Computed values

When a freestanding (110) thin film (t = 0.75 nm) of cubic Co1 Si2 in Fm-3m (slab of 4 atomic layers, ordered F adlayer (5 atoms/nm²) on the top surface, 300 K, transport along [1-10]) is calculated with DFT-r2SCAN (remark: not checked against measurements), the ballistic electrical conductance per unit transverse length is 5.59 G₀/nm, the ballistic electrical conductance divided by cross-section area is 0.577 ×10¹⁵ S/m², the bulk-normalized ballistic conductance per area is 0.722, the conductivity relative to bulk at the same constant relaxation time is 0.400 and the ballistic conductance normalized to the clean-film value in the same crystallographic direction is 0.771.
We ran DFT-r2SCAN on the bcc W(110) / 3 atomic planes of Ta-terminated rock-salt TaN(111) / fcc Cu(111) junction (lowest layer named first, shared in-plane supercell holding 10:9:12 surface cells, peak strain 4.1%, angle between close-packed rows across the lower interface 0°, across the upper 29°) (remark: an idealized interface) and found that its d between underlying tungsten and TaN is 2.36 angstrom, its min. W-N interatomic distance, W/TaN (bottom interface) is 3.77 angstrom and its min. W-Ta interatomic distance, W/TaN (bottom interface) is 2.75 angstrom.
We ran DFT-r2SCAN on an O atom (bonded to 2 In and 1 Ga; to 3 In and 1 Ga without the defect; 2.19 Å from the defect) at an O vacancy (charge 0; the missing O was bonded to 2 In and 1 Ga; nearest metals Ga at 1.1 Å, In at 2.0 Å, In at 3.0 Å, Zn at 3.2 Å and In at 3.6 Å) in InGaZnO4 (amorphous, quench rate = 270 K/ps) (remark: such values missed their lab check; a learned potential made the glass; includes a lasting rearrangement of the glass) and found that its ¹⁷O C_Q is 4.70 MHz and its η_Q is 0.31.
We ran r²SCAN+rVV10 on the reaction RuCpEt(CO)2 → C9H9O2Ru* + H* (by C-H scission; RuCpEt(CO)2 = dicarbonyl(cyclopentadienyl)(ethyl)ruthenium) at a full inhibitor layer of acetylacetone (enol) (bound by Hacac → C5H7O2* + ½ H2; 2.5 per nm²), less one molecule per cell, on bare ruthenium(0001) (A = 1.57 nm² per cell) and found that its reacting C-H distance at the transition state is 1.32 angstrom, its reacting H-Ru distance at the transition state is 1.73 angstrom and its reacting C-Ru distance at the transition state is 2.21 angstrom.
When interstitial Ru in In4AsP3 in P-43m (an ordered alloy, with the pure elements as reservoirs) is calculated with rev-vdW-DF2 with HSE06 band edges (remark: a lower state may be missing; not checked against measurements), the defect formation energy E^f for a mid-gap Fermi level is 3.15 eV and the ground-state defect charge for E_F − E_V = E_g/2 is 2 e.
When a substrate-free HfO2 film 8 cation layers thick, cut parallel to the (-101) plane of the monoclinic P21/c crystal (3 H2O adsorbed on each surface per 35 Å² cell) is calculated with one-shot HSE06 on r²SCAN+rVV10 orbitals and geometries (remark: this method missed its lab check; sensitive to the arrangement of H; the k-mesh can miss a band edge), the IP (bulk VBM, higher-vacuum-level side) is 7.12 eV and the bulk-referenced ionization potential on the side with the lower vacuum level is 7.05 eV.
When the reaction Si-O + HF → Si-F + H-O of one molecule with one Si-O bond in OSG (SiCOH) with one methyl group per three Si atoms (modeled as Si30C10O55H30) (single typical site: bond length 1.61 Å, Si under attack with 4 O neighbors, departing O with 2 Si neighbors and a bond angle of 132°) is calculated with rev-vdW-DF2 on r²SCAN+rVV10 geometries (remark: the same calculation in r2SCAN+rVV10 missed its lab check on reaction energies; the glass is a bond-switching model), the energy of reaction from the separated gas molecule and glass, negative when energetically favored is 0.21 eV.
When the loss of one Cl atom from adsorbed SiCl2CH2CHCH2 to the Co/Si-terminated CoSi(100) surface, leaving SiClCH2CHCH2* and Cl* is calculated with r²SCAN+rVV10//rev-vdW-DF2 (remark: the same calculation in rev-vdW-DF2 missed its lab check; the slab's lower magnetic state isn't used), the reaction barrier measured from the adsorbed reactant is 0.22 eV.
We ran r²SCAN molecular dynamics on one impact of a neutral 25 eV Ar atom on rearranged form of amorphous SiO2 with F (incidence: normal, impact parameters: 0.56 Å (F, 1.4 Å deep) and 0.92 Å (Si, 2.3 Å deep), slab temperature: 0 K, depth origin: topmost host atom, positive downward) (remark: one trajectory, not a mean; a learned potential made the glass) and found that its distance from the impinging particle to its closest neighbor after 1.2 fs of simulation time is 3.25 angstrom, its distance from the impinging particle to its closest neighbor after 7.1 fs of simulation time is 2.61 angstrom, its distance from the impinging particle to its closest neighbor after 13.1 fs of simulation time is 2.00 angstrom, its distance from the impinging particle to its closest neighbor after 19.8 fs of simulation time is 1.61 angstrom, its distance from the impinging particle to its closest neighbor after 30.8 fs of simulation time is 1.93 angstrom and its distance from the impinging particle to its closest neighbor after 48 fs of simulation time is 2.14 angstrom.
When Ga diffusion along the Σ7 (321)[-111] symmetric tilt grain boundary in fcc Al is calculated with DFT-r2SCAN (remark: this method missed its lab check), the segregation energy relative to the most stable site in bulk Al (negative = favourable) is -0.29 eV.
We ran r²SCAN-D4//ωB97X-D3(BJ) on the gas-phase dissociative ionization e⁻ + ZrFCl3 → ZrCl3⁺ + F + 2 e⁻ (remark: not checked against measurements) and found that its thermodynamic energy threshold E_thr at 0 K is 14.30 eV.
We ran LC-ωPBE-D3(BJ)/SMD//B3LYP-D4 with no outer waters and a literature proton hydration energy on the loss of H⁺ from [Cd(OH)3(H2O)]⁻ to give [Cd(OH)4]²⁻ in aqueous solution (remark: the same calculation in ωB97M-V/SMD missed its lab check; the method's mean absolute error on like measurements is 4.1 log units; a structure keeps a stray imaginary mode) and found that its ionisation constant pKa at 25 °C is 19.1.
When gaseous SbO2Cl (name: chlorodioxoantimony) is calculated with ωB97M-V without VV10//ωB97X-D3(BJ), the net dipole moment is 1.49 D.
When the ledge along [1-12] on the (110)-oriented surface of cubic Cu in Fm-3m (unreconstructed, monatomic step, from vicinal (13 11 -1), terrace width 12.4 Å) is calculated with LDA on rescaled PBEsol geometries (remark: the same calculation in r2SCAN+rVV10 missed its lab check), the E_step per period along the step is 175 meV and the E_step per unit length is 40.6 meV/Å.
When the reaction O-H* + butanal → O-(butanal·H)* on O-terminated TiN(111) with 1 ML O on the sites of the next N layer and H on 1/3 of the O atoms (A = 0.93 nm² per cell) is calculated with optB88-vdW//r²SCAN+rVV10 (remark: not checked against measurements), the energy of the adsorbed products relative to the separated reactants, with surface annealing is -0.85 eV.
When gaseous NHBr⁻ (triplet, in loosely held pieces, anion of: bromohydridonitrogen) is calculated with ωB97X-D3(BJ), the Hirshfeld charge of the nitrogen atom is -0.21 e, the Hirshfeld charge of the hydrogen atom is 0.07 e, the Hirshfeld charge of the bromine atom is -0.85 e, the Hirshfeld spin population on the N atom is 1.90, the Hirshfeld spin population on the H atom is 0.10 and the Hirshfeld spin population on the Br atom is 0.00.
When HCHO adsorbed on θ-CuAl2(001) with Al termination is calculated with rev-vdW-DF2 (remark: this method missed its lab check), the surface binding energy of the adsorbate, E_b (negative if bound) is -2.54 eV and the formation energy relative to CH4(g), H2O(g) and H2(g) is -0.20 eV.
We ran DFT (LDA) on a TiO2/GeO2 superlattice (rutile phase, (001) stacking) (repeating sequence of 5 then 1 cation planes, unstressed cell) (remark: not checked against measurements) and found that its total energy minus that of 0.833 rutile TiO2 and 0.167 rutile GeO2 combined is 41.1 meV per formula unit.
When an isolated pair of neutral Si and Ga atoms (lowest electronic state found, classical scattering by the repulsive part of the potential, by centre-of-mass energy) is calculated with scalar-relativistic MP2 (remark: not checked against measurements; less sure, as one determinant describes the pair poorly), the momentum transfer cross-section σ_mt at a collision energy of 300 eV is 1.80 Å², the momentum transfer cross-section σ_mt at a collision energy of 1000 eV is 0.921 Å² and the momentum transfer cross-section σ_mt at a collision energy of 3000 eV is 0.427 Å².
When In on As's site in α-As2Te3 in C2/m (on the 4i site with 6 Te neighbours at a mean 2.87 Å, with the pure elements as reservoirs) is calculated with DFT-HSE06 (remark: not checked against measurements), the defect formation energy E^f for a mid-gap Fermi level is -0.82 eV, the ground-state defect charge for E_F − E_V = E_g/2 is 0.00 e and the formation energy in the 0 charge state with the Fermi level at the valence band maximum is -0.82 eV.
We ran scalar-relativistic r²SCAN on an isolated system of one neutral scandium atom and one neutral rubidium atom (putative electronic ground state) and found that its highest occupied orbital eigenvalue ε_H at 1.2 Å is -3.08 eV, its highest occupied orbital eigenvalue ε_H at 1.3 Å is -2.89 eV, its highest occupied orbital eigenvalue ε_H at 1.4 Å is -2.71 eV, its highest occupied orbital eigenvalue ε_H at 1.5 Å is -2.63 eV, its highest occupied orbital eigenvalue ε_H at 1.6 Å is -2.72 eV and its highest occupied orbital eigenvalue ε_H at 1.8 Å is -2.55 eV.
We ran scalar-relativistic LDA on an isolated system of one neutral helium atom and one neutral lutetium atom (head-on approach along the lowest potential curve found, at the stated c.m. energy) (remark: not checked against measurements) and found that its distance of closest approach r_0 at E = 1 eV is 1.708 angstrom, its distance of closest approach r_0 at E = 3 eV is 1.458 angstrom, its distance of closest approach r_0 at E = 10 eV is 1.183 angstrom, its distance of closest approach r_0 at E = 30 eV is 0.922 angstrom, its distance of closest approach r_0 at E = 100 eV is 0.658 angstrom and its distance of closest approach r_0 at E = 300 eV is 0.4648 angstrom.
When Pt on Si's site in diamond cubic Si in Fd-3m (net spin 0 μB at charge +2 and 1 μB at charge +1) is calculated with HISS (remark: this method missed its lab check), the transition level ε(+/2+) measured from the VBM is 0.09 eV and the transition level ε(+/2+) measured down from the CBM is 1.33 eV. Measurements on Si (Fd-3m) find a defect level above the valence band of 0.09 eV (single crystal, for Pt, double donor, +/++, substitutional, DLTS) and a defect level above the valence band of 70 meV, or 0.07 eV (for Pt, double donor, ++/+, approximate).
We ran r²SCAN ΔSCF on r²SCAN+rVV10 geometries on a Si atom (in C3H9Si; bonded to 3 C, and to O of the surface) of reacted SiMe3Cl (split into C3H9Si (on O) and Cl (on Ir)) on Ir(111) surface with a 1/4 ML (2×2) oxygen overlayer in fcc hollow sites (surface concentration Γ = 0.98 nm⁻²) (remark: not checked against measurements; other products may be lower) and found that its Si 2p3/2 XPS chemical shift vs. Si bonded to 3 C and Cl in TMCS vapor with the work function of the adsorbate-free surface added is -1.07 eV, its initial-state part of the Si 2p3/2 shift (relative to Si bonded to 3 C and Cl in gaseous SiMe3Cl, after adding the adsorbate-free surface's work function) is 0.65 eV and its final-state (screening) part of the Si 2p3/2 shift (relative to Si bonded to 3 C and Cl in gaseous SiMe3Cl, after adding the adsorbate-free surface's work function) is -1.72 eV.